When Ni2AuSn [I4/mmm] is calculated with PBEsol, the DOS within ~0.4 eV of EF is 0.570 states/eV per atom, the GH is 43.35 GPa, the polycrystalline Young's modulus (Hill) is 120.0 GPa, the elastic stiffness c11 is 193.1 GPa, the elastic stiffness c12 is 165.3 GPa and the elastic stiffness c13 is 157.3 GPa.
When HfMoZrCN2 [Cmcm, No. 63] is calculated with r2SCAN, the DOS within ~0.4 eV of EF is 0.534 states/eV per atom.
We ran HSE06 on Hf3ZrGeSi [C2, No. 5] and found that its DOS within ~0.4 eV of EF is 0.346 states/eV per atom, its largest normal-mode wavenumber at the simulation cell's Brillouin-zone center is 330.5 cm-1 and its excess enthalpy over a mechanical mixture of I422 Hf4GeSi and I422 Zr4GeSi is 0.485 meV/atom.
When Ba2Sr3Pt [C2/m, No. 12] is calculated with HISS, the DOS within ~0.4 eV of EF is 0.803 states/eV per atom.
When Au3Cu2Ag [C2/m] is calculated with LDA, the DOS within ~0.4 eV of EF is 0.269 states/eV per atom.
We ran LDA on Zr2Pt2Se7Te [P3m1, No. 156] (+0.5% strain applied along the [1-100] axis) and found that its DOS within ~0.4 eV of EF is 0.271 states/eV per atom.
When Ta9SnPb2 [C2/m, No. 12] is calculated with r2SCAN, the DOS within ~0.4 eV of EF is 0.625 states/eV per atom, the GH is 50.77 GPa, the polycrystalline Young's modulus (Hill) is 139.3 GPa, the largest normal-mode wavenumber at the simulation cell's Brillouin-zone center is 210.9 cm-1, the ν (Hill average) is 0.372 and the polycrystalline longitudinal sound velocity is 3.965 km s⁻¹.
When Sn4Se5S [P2/m, No. 10] is calculated with HSE12s, the DOS within ~0.4 eV of EF is 0.318 states/eV per atom.
We ran HSE06 on V3MoSe2Te6 [P3m1, No. 156] (at the lattice parameters of W3MoSe2Te6) and found that its DOS within ~0.4 eV of EF is 0.226 states/eV per atom, its DOS spin polarization near EF is -6.04 % and its largest on-site spin moment is 1.454 Bohr magnetons.
When BaAgSn [C2, No. 5] is calculated with BLYP, the DOS within ~0.4 eV of EF is 0.372 states/eV per atom.
When SnPb5C2 [I-4] is calculated with SOGGA, the DOS within ~0.4 eV of EF is 0.306 states/eV per atom.
When ScAgAl [Amm2, No. 38] is calculated with r2SCAN (remark: doubtful: the cell's symmetry or starting geometry may have kept it from a lower structure), the DOS within ~0.4 eV of EF is 0.638 states/eV per atom and the largest normal-mode wavenumber at the simulation cell's Brillouin-zone center is 310.0 cm-1.
When Ca2La2Ir3RuSn4 [Fmm2, No. 42] is calculated with PBEsol, the DOS within ~0.4 eV of EF is 0.588 states/eV per atom, the GH is 34.17 GPa, the polycrystalline Young's modulus (Hill) is 89.19 GPa, the largest normal-mode wavenumber at the simulation cell's Brillouin-zone center is 216.2 cm-1, the excess enthalpy over a mechanical mixture of P4mm CaLaRu2Sn2 and P4mm CaLaIr2Sn2 is -2.442 meV/atom and the ν (Hill average) is 0.305.
We ran HSE06 on GdCo2IrPt2 [Imma] (remark: doubtful: the cell isn't fully relaxed) and found that its DOS within ~0.4 eV of EF is 0.373 states/eV per atom, its DOS spin polarization near EF is -15.14 %, its largest on-site spin moment is 6.987 Bohr magnetons and its excess enthalpy over a mechanical mixture of P6/mmm GdIr3Pt2 and P6/mmm GdCo3Pt2 is -5.145 meV/atom.
When Mg4NbS5 [I4/m, No. 87] is calculated with SG4, the DOS within ~0.4 eV of EF is 0.448 states/eV per atom.
We ran PBEsol on rocksalt zirconium monophosphide and found that its DOS within ~0.4 eV of EF is 0.453 states/eV per atom and its largest normal-mode wavenumber at the simulation cell's Brillouin-zone center is 352.9 cm-1.
We ran BEEF-vdW on La4Cu2LiZnSi4 [Imm2, No. 44] and found that its DOS within ~0.4 eV of EF is 0.562 states/eV per atom.
When Fe2NiZnN [P4/mmm] is calculated with PBEsol+SOC, the DOS within ~0.4 eV of EF is 0.804 states/eV per atom, the largest on-site spin moment is 2.049 Bohr magnetons and the maximum absolute m_orb over all atomic sites is 0.017 Bohr magnetons.
We ran PBEsol on LiYAl4 [P-3m1] and found that its DOS within ~0.4 eV of EF is 0.424 states/eV per atom, its GH is 39.76 GPa, its polycrystalline Young's modulus (Hill) is 99.18 GPa, its elastic stiffness c11 is 135.6 GPa, its elastic stiffness c12 is 36.55 GPa and its elastic stiffness c13 is 32.64 GPa.
When Au3LiZn2 [P4/mmm] is calculated with AM05, the DOS within ~0.4 eV of EF is 0.260 states/eV per atom.
We ran PBEsol on Y2ZnIn [P4/mmm, No. 123] and found that its DOS within ~0.4 eV of EF is 0.681 states/eV per atom.
When hP12-WB2 [P63/mmc] is calculated with PBEsol, the DOS within ~0.4 eV of EF is 0.269 states/eV per atom.
When PdCd2Ga [Fmmm, No. 69] (at the lattice parameters of PdAu2Ga) is calculated with LDA, the DOS within ~0.4 eV of EF is 0.333 states/eV per atom.
We ran r2SCAN on Al6N2P2SbAs [P1, No. 1] and found that its DOS within ~0.4 eV of EF is 0.048 states/eV per atom, its largest normal-mode wavenumber at the simulation cell's Brillouin-zone center is 672.8 cm-1 and its excess enthalpy over a mechanical mixture of Cm Al3NPSb and Cm Al3NPAs is 10.60 meV/atom.